We ran r²SCAN+rVV10 on cubic FeCo(110) with an orthorhombic SrZrO3(001) overlayer (remark: it rests on a soft mode; an idealized interface; this method failed its lab check) and found that its ion-relaxed inverse interfacial capacitance C_i⁻¹ is 0.0 m²/F and its added EOT (electronic + ionic response) is 0.0 Å. When a chalcopyrite CuBS2(103)/trigonal SrMg2Bi2(10-11) stack is calculated with r²SCAN+rVV10 with HSE06 band edges, the valence band discontinuity ΔE_v (positive if higher in CuBS2) is -1.85 eV and the conduction band discontinuity ΔE_c (positive if higher in CuBS2) is 0.32 eV. When cubic GeTe(110) with a tetragonal AgGaSe2(101) overlayer is calculated with r²SCAN+rVV10, the ideal work of separation is 0.39 J/m^2, the closest atomic contact across the interface is 2.58 Å and the interface dipole potential step ΔV is 0.17 eV. We ran r²SCAN+rVV10 on P21/m HfTe3(001) on Pm-3m CoAl(110) and found that its ideal work of separation is 1.65 J/m^2, its closest atomic contact across the interface is 2.52 Å and its contact potential difference Φ(HfTe3) − Φ(CoAl) is -0.19 eV.